## AlTa (P4/mmm), -1% uniaxial strain along [001]
PBE results
V/N: 16.7 Å³/atom

## Al4AsNP2 (R3m)
PBEsol results
volumetric mass density: 2.929 g cm⁻³
mean nearest-neighbour distance: 2.206 Å
cell parameter a: 3.717 Å
c-axis lattice parameter: 36.80 Å
mean radius of the first coordination shell around the aluminum site: 2.282 Å